Compound & Space group & Case & Theory & Remark & Result \\
\hline
Ni$_2$Si & Pnma, orthorhombic & $\mathrm{Bi_{Ni}}$ center, lowest-energy inequivalent site & DFT-r2SCAN & - & net Bader charge of bismuth 0.39 e; Bi magnetic moment 0 μB; defect relaxation volume 19.9 Å³; shortest bismuth-nickel distance 2.62 Å; shortest bismuth-silicon distance 2.66 Å \\
NbC & Fm-3m & Bi migration by the vacancy mechanism, on Nb's site, paired with a vacancy of Nb & DFT-r2SCAN & - & QTAIM charge of Bi in the ground-state configuration 0.87 e; μ(Bi) in the lowest-energy state 0 μB; ground-state relaxation volume 4.3 Å³; minimum Bi-C distance in the ground state 2.28 Å \\
Bi on Nb's site in amorphous Ni60Nb40 & - & mean over sites & DFT-r2SCAN & a learned potential made the glass & Q$_B$(Bi) -0.22 e; volume enclosed by the zero-flux surfaces around Bi 21.3 Å³; atomic magnetic moment of Bi 0 μB; first-neighbour distance of the Bi atom 2.67 Å \\
TiSi$_2$ & Fddd, orthorhombic & vacancy-mediated Bi diffusion, Si-site substitutional–vacancy pair, vacancy also on the Si site, a shortest and c longest axis & DFT-r2SCAN & - & Bader charge on Bi at the saddle point -0.43 e; Bi magnetic moment at the saddle point 0 μB; transition-state relaxation volume 17.5 Å³; minimum Bi-Ti distance at the transition state 2.65 Å; minimum Bi-Si distance at the transition state 2.72 Å \\